Computed values

Cs2Rb2Br3I (space group Cmmm) / r2SCAN+D3(BJ)-ATM (remark: doubtful: it includes the strain energy of another functional's geometry) / Rb₄Br₃I–Cs₄Br₃I mixing energy (Cmmm endmembers as reference) 7.956 meV atom⁻¹
Cs₃RbBr₃I (space group Amm2) / r2SCAN+D3(BJ)-ATM (remark: doubtful: it includes the strain energy of another functional's geometry) / Rb₄Br₃I–Cs₄Br₃I mixing energy (Cmmm endmembers as reference) 2.295 meV atom⁻¹